First-principles data

monoclinic Al(TeO₃)(OH) [P2₁/m] | the RPA on parting layers (on PBEsol's orbitals, with r2SCAN+D4's spacing and relaxation) | exfoliation energy in the random phase approximation 31.8 meV Å⁻²
Li2TeCl6 [P-31m] | the RPA on parting layers (on PBEsol's orbitals, with r2SCAN+rVV10's spacing and relaxation) | exfoliation energy in the random phase approximation 9.7 meV Å⁻²
monoclinic CuGa₂O₃(OH) [P2₁/m] | the RPA on parting layers (on PBEsol's orbitals, with r2SCAN+D4's spacing and relaxation) | exfoliation energy in the random phase approximation 73.2 meV Å⁻²
monoclinic BiHgO₂Cl [P2₁/m] | the RPA on parting layers (on PBEsol's orbitals, with r2SCAN+rVV10's spacing and relaxation) | exfoliation energy in the random phase approximation 35.7 meV Å⁻²
tetragonal CaBiO₂Cl [I4mm] | the RPA on parting layers (on PBEsol's orbitals, with r2SCAN+rVV10's spacing and relaxation) | exfoliation energy in the random phase approximation 42.2 meV Å⁻²
orthorhombic LiZn₂O₂(OH) [Cmc2₁] | the RPA on parting layers (on PBEsol's orbitals, with r2SCAN+D4's spacing and relaxation) | exfoliation energy in the random phase approximation 19.5 meV Å⁻²
NbSbS4 [Cmm2] | the RPA on parting layers (on PBEsol's orbitals, with r2SCAN+rVV10's spacing and relaxation) | exfoliation energy in the random phase approximation 19.2 meV Å⁻²
CdPtO2(OH)2 [C2/m] | the RPA on parting layers (on PBEsol's orbitals, with r2SCAN+rVV10's spacing and relaxation) | exfoliation energy in the random phase approximation 55.7 meV Å⁻²
tetragonal SrBiO₂Cl [I4mm] | the RPA on parting layers (on PBEsol's orbitals, with r2SCAN+rVV10's spacing and relaxation) | exfoliation energy in the random phase approximation 33.4 meV Å⁻²
α-platinum dioxide [P-3m1] | the RPA on parting layers (on PBEsol's orbitals, with r2SCAN+rVV10's spacing and relaxation) | exfoliation energy in the random phase approximation 26.2 meV Å⁻²
tetradymite-type Sb₂Te₂Se | the RPA on parting layers (on PBEsol's orbitals, with r2SCAN's spacing and relaxation) | exfoliation energy in the random phase approximation 18.3 meV Å⁻²
orthorhombic bismuthyl nitrate [Aem2] | the RPA on parting layers (on PBEsol's orbitals, with r2SCAN+rVV10's spacing and relaxation) | exfoliation energy in the random phase approximation 13.2 meV Å⁻²